Computed values

| crystal | space group | case | functional | remark | result | observed |
|---|---|---|---|---|---|---|
| Sc₄Pt₂CuZn | C2/m | - | r2SCAN | - | density of states within about 0.4 eV of the Fermi level 0.575 states/eV per atom | - |
| Sc₃Te₄ | C2/m | (1 1 0) surface, 3.9 Å film | PBEsol | - | surface energy 0.6 J/m2 | - |
| Sc₄MoAl₃ | Fmmm | - | PBEsol | doubtful: the average over energy may be far from the value at the Fermi level itself, and can even change the other way | density of states within about 0.4 eV of the Fermi level 0.685 states/eV per atom | - |
| AgAlTe₂ | I4̄2d | Ti replacing Al, 1 in 8 | DD-RSH-CAM | - | calculated widest gap near the Fermi level 2.156 eV; calculated gap between filled and empty levels 2.156 eV; net spin moment of the cell 1 μB; largest spin moment on one atom 0.978 μB | undoped AgAlTe2 (chalcopyrite, I-42d): band gap = 2.35 eV |
| Ta₃MoZn₈ | P3m1 | Cu replacing Zn (site 1 of 4), 1 in 24 | BEEF-vdW | doubtful: it includes the strain energy of another functional's geometry | substitution energy 0.2 eV | - |
| Fe₂Pt | - | (001)-oriented film, about 11 Å thick | HSE06 | - | work function 4.6 eV | - |
| TaNiCuZn | F4̄3m | Au replacing Zn, 1 in 8 | r2SCAN | - | density of states within about 0.4 eV of the Fermi level 0.459 states/eV per atom | - |
| TaW | P1̄ | (0 1 0) surface, 10.5 Å film | LDA | - | work function 4.4 eV | - |
| Sc₂ZrGa₉ | P4/mmm | neutral B at an interstitial site, 48-atom cell | r2SCAN+SOC | - | density of states within about 0.4 eV of the Fermi level 0.340 states/eV per atom | - |
| Sc2Ni2Zn | Immm | - | PBEsol | - | lowest optical phonon at the zone centre (negative if imaginary) 120.5 cm⁻¹ | - |
| YAgSnTe3 | P21/m | - | HSE06 | - | calculated smallest direct gap 1.616 eV | - |
| Sn₄GeSe₁₀ | P3̄m1 | neutral Se vacancy (site 5 of 5), 45-atom cell, from the pure elements | rVV10 | - | formation energy 0.9 eV | - |